First-principles data

Within r2SCAN on HSE06 geometries, an O-site vacancy adjacent to a Si atom occupying a Hf lattice site in monoclinic hafnia (defect charge -1, S = 1/2, O position (3 × Hf, d_avg = 2.08 Å), ~C1 point symmetry) is found to have a net spin on all the Hf atoms of 0.22 electrons, a net spin on all the O atoms of 0.27 electrons and a net spin on all the Si atoms of 0.51 electrons. Within DD-PBE0 on HSE06 geometries, La on Zr's site in HfZrO4 in Pc (polar orthorhombic phase, Hf and Zr in alternate (001) planes, charge +1, spin 1, about C1 symmetry) (remark: a lower, rearranged state exists; the defect's images may have set the spin's place) is found to have a net spin on all the Hf atoms of -0.02 electrons, a net spin on all the La atoms of 0.04 electrons, a net spin on all the O atoms of 2.02 electrons and a net spin on all the Zr atoms of -0.05 electrons. Within r2SCAN on HSE06 geometries, an oxygen divacancy in hafnon (hafnium orthosilicate) (q = -3, S = 1/2, approximately C1 symmetry) is found to have a net spin on all the Hf atoms of 0.64 electrons, a net spin on all the O atoms of 0.23 electrons and a net spin on all the Si atoms of 0.13 electrons.